Computed values

## PdNbS3 (space group Pmma)
r2SCAN+rVV10 results
mass per unit volume: 5.09 g cm⁻³
formation energy with respect to competing phases: 38 meV/atom
atomization energy per atom: 4.98 eV/atom
electronic DOS g(EF): 0.28 per eV per atom

## Ga8Si (space group P2221)
r2SCAN results
mass per unit volume: 5.33 g cm⁻³
formation energy with respect to competing phases: 62 meV/atom
atomization energy per atom: 2.98 eV/atom
electronic DOS g(EF): 0.27 per eV per atom

## CaNiMoO6 (space group Pc)
r2SCAN+U results
mass per unit volume: 4.58 g cm⁻³
formation energy with respect to competing phases: 64 meV/atom

## Mn7Ca6NaTe14 (space group R-3)
r2SCAN results
mass per unit volume: 5.08 g cm⁻³
formation energy with respect to competing phases: 87 meV/atom
atomization energy per atom: 3.53 eV/atom
electronic DOS g(EF): 0.24 per eV per atom

## CuAgK4SiF12 (space group Immm)
r2SCAN+U+rVV10 results
mass per unit volume: 3.49 g cm⁻³
formation energy with respect to competing phases: 53 meV/atom

## Ge3SiTe5 (space group Cm)
r2SCAN+rVV10 results
mass per unit volume: 5.38 g cm⁻³
formation energy with respect to competing phases: 103 meV/atom
atomization energy per atom: 3.25 eV/atom
electronic DOS g(EF): 0.05 per eV per atom

## VSc2CoN4 (space group Pmn21)
r2SCAN results
mass per unit volume: 5.29 g cm⁻³
atomization energy per atom: 5.86 eV/atom
electronic DOS g(EF): 0.161 per eV per atom

## HgWI6 (space group P42/mcm)
r2SCAN+rVV10 results
mass per unit volume: 6.33 g cm⁻³
formation energy with respect to competing phases: 216 meV/atom
atomization energy per atom: 2.23 eV/atom
electronic DOS g(EF): 0.60 per eV per atom